r2SCAN predicts that Zr4Ta2Ga3C3 (C2/c) has a ⟨q_Bader⟩(Zr) of 1.64 e, a ⟨q_Bader⟩(Ta) of 1.33 e, a ⟨q_Bader⟩(Ga) of -0.97 e and a ⟨q_Bader⟩(C) of -2.11 e.
r2SCAN predicts that Pd2Ga (Pnma) has a ⟨q_Bader⟩(Pd) of -0.33 e and a ⟨q_Bader⟩(Ga) of 0.66 e.
r2SCAN predicts that sodium indate (NaInO2) (R-3m) has a ⟨q_Bader⟩(Na) of 0.87 e, a ⟨q_Bader⟩(In) of 1.87 e and a ⟨q_Bader⟩(O) of -1.37 e.
r²SCAN+rVV10 gives Pb2CdO2Cl2 (C2/m) a ⟨q_Bader⟩(Pb) of 1.33 e, a ⟨q_Bader⟩(Cd) of 1.23 e, a ⟨q_Bader⟩(O) of -1.22 e and a ⟨q_Bader⟩(Cl) of -0.72 e.
r2SCAN predicts that Ti10ZnSb5 (I422) has a ⟨q_Bader⟩(Ti) of 0.96 e, a ⟨q_Bader⟩(Zn) of -1.18 e and a ⟨q_Bader⟩(Sb) of -1.68 e.
r2SCAN gives Sc4Fe3Ga16 (P4/mmm) a ⟨q_Bader⟩(Sc) of 1.47 e, a ⟨q_Bader⟩(Fe) of -0.25 e and a ⟨q_Bader⟩(Ga) of -0.32 e.
r²SCAN+U predicts that GdCu3(OH)6Cl3 (P-3m1) has a ⟨q_Bader⟩(Gd) of 2.26 e, a ⟨q_Bader⟩(Cu) of 1.24 e, a ⟨q_Bader⟩(O) of -1.23 e, a ⟨q_Bader⟩(H) of 0.61 e and a ⟨q_Bader⟩(Cl) of -0.75 e.
r2SCAN gives Na2OsO5(O2) (P21) a ⟨q_Bader⟩(Na) of 0.90 e, a ⟨q_Bader⟩(Os) of 2.90 e and a ⟨q_Bader⟩(O) of -0.67 e.
r²SCAN+rVV10 predicts that C9H16Cl2NO8Pr (P-1) has a ⟨q_Bader⟩(N) of -1.33 e, a ⟨q_Bader⟩(H) of 0.37 e, a ⟨q_Bader⟩(Pr) of 2.38 e, a ⟨q_Bader⟩(C) of 0.53 e, a ⟨q_Bader⟩(O) of -1.27 e and a ⟨q_Bader⟩(Cl) of -0.75 e.
r2SCAN gives Y2ScIn2 (P4/mbm) a ⟨q_Bader⟩(Y) of 1.49 e, a ⟨q_Bader⟩(Sc) of 1.04 e and a ⟨q_Bader⟩(In) of -2.01 e.
r2SCAN gives Sc2Pt2Sn (P4/mbm) a ⟨q_Bader⟩(Sc) of 1.66 e, a ⟨q_Bader⟩(Pt) of -1.59 e and a ⟨q_Bader⟩(Sn) of -0.15 e.
r2SCAN gives FrOsF6 (R-3) a ⟨q_Bader⟩(Fr) of 0.98 e, a ⟨q_Bader⟩(Os) of 2.76 e and a ⟨q_Bader⟩(F) of -0.62 e.
r2SCAN gives Y4C7 (P21/c) a ⟨q_Bader⟩(Y) of 1.94 e and a ⟨q_Bader⟩(C) of -1.11 e.
r²SCAN+rVV10 predicts that BaHfBi2 (R-3m) has a ⟨q_Bader⟩(Ba) of 1.22 e, a ⟨q_Bader⟩(Hf) of 1.55 e and a ⟨q_Bader⟩(Bi) of -1.38 e.
r2SCAN gives YRhSi3 (I4mm) a ⟨q_Bader⟩(Y) of 1.75 e, a ⟨q_Bader⟩(Rh) of -1.78 e and a ⟨q_Bader⟩(Si) of 0.01 e.
r²SCAN+rVV10 gives vacancy-ordered double perovskite cesium titanium bromide a ⟨q_Bader⟩(Cs) of 0.85 e, a ⟨q_Bader⟩(Ti) of 1.96 e and a ⟨q_Bader⟩(Br) of -0.61 e.
r2SCAN gives CuAu5 (P4/mmm) a ⟨q_Bader⟩(Cu) of 0.39 e and a ⟨q_Bader⟩(Au) of -0.08 e.
r2SCAN gives 2-manganese tetraphosphide (P-1) a ⟨q_Bader⟩(Mn) of 0.56 e and a ⟨q_Bader⟩(P) of -0.14 e.
r2SCAN gives Ba2BiGa11O20 (Cm) a ⟨q_Bader⟩(Ba) of 1.65 e, a ⟨q_Bader⟩(Bi) of 1.97 e, a ⟨q_Bader⟩(Ga) of 1.95 e and a ⟨q_Bader⟩(O) of -1.34 e.
r2SCAN predicts that AgPt2F11 (I4/mcm) has a ⟨q_Bader⟩(Ag) of 1.11 e, a ⟨q_Bader⟩(Pt) of 2.27 e and a ⟨q_Bader⟩(F) of -0.51 e.
r²SCAN+rVV10 gives Rb3La2BiTe6 (C2/m) a ⟨q_Bader⟩(Rb) of 0.78 e, a ⟨q_Bader⟩(La) of 1.76 e, a ⟨q_Bader⟩(Bi) of 0.92 e and a ⟨q_Bader⟩(Te) of -1.13 e.
r2SCAN gives LaAgIn3 (I4mm) a ⟨q_Bader⟩(La) of 1.48 e, a ⟨q_Bader⟩(Ag) of -0.77 e and a ⟨q_Bader⟩(In) of -0.24 e.
r²SCAN+rVV10 gives C4H11NO4 (Pca21) a ⟨q_Bader⟩(C) of 0.62 e, a ⟨q_Bader⟩(H) of 0.23 e, a ⟨q_Bader⟩(O) of -0.97 e and a ⟨q_Bader⟩(N) of -1.10 e.
r2SCAN gives Sr2BiZrO6 (P21/c) a ⟨q_Bader⟩(Sr) of 1.62 e, a ⟨q_Bader⟩(Bi) of 2.18 e, a ⟨q_Bader⟩(Zr) of 2.62 e and a ⟨q_Bader⟩(O) of -1.34 e.
r2SCAN gives La4ZnSi3 (Pmm2) a ⟨q_Bader⟩(La) of 1.20 e, a ⟨q_Bader⟩(Zn) of -0.90 e and a ⟨q_Bader⟩(Si) of -1.30 e.
r²SCAN+rVV10 predicts that cinnabar-type mercury telluride has a ⟨q_Bader⟩(Hg) of 0.16 e and a ⟨q_Bader⟩(Te) of -0.16 e.
r²SCAN+rVV10 predicts that C11H6F5NO2 (P-1) has a ⟨q_Bader⟩(C) of 0.55 e, a ⟨q_Bader⟩(H) of 0.17 e, a ⟨q_Bader⟩(O) of -1.23 e, a ⟨q_Bader⟩(N) of -1.26 e and a ⟨q_Bader⟩(F) of -0.67 e.
r2SCAN gives CuZnSn (F-43m) a ⟨q_Bader⟩(Cu) of -0.44 e, a ⟨q_Bader⟩(Zn) of 0.26 e and a ⟨q_Bader⟩(Sn) of 0.19 e.
r²SCAN+U predicts that Ni2Mn3O8 (Pmn21) has a ⟨q_Bader⟩(Ni) of 1.39 e, a ⟨q_Bader⟩(Mn) of 2.00 e and a ⟨q_Bader⟩(O) of -1.10 e.
r2SCAN gives ordered MnGa0.25Al0.75 (Pmmm) a ⟨q_Bader⟩(Mn) of -0.26 e, a ⟨q_Bader⟩(Ga) of -0.68 e and a ⟨q_Bader⟩(Al) of 0.57 e.
r2SCAN gives Mg6Rh5Pt (Immm) a ⟨q_Bader⟩(Mg) of 1.59 e, a ⟨q_Bader⟩(Rh) of -1.54 e and a ⟨q_Bader⟩(Pt) of -1.87 e.
r²SCAN+rVV10 gives Y3SI7 (P3m1) a ⟨q_Bader⟩(Y) of 1.98 e, a ⟨q_Bader⟩(S) of -1.28 e and a ⟨q_Bader⟩(I) of -0.67 e.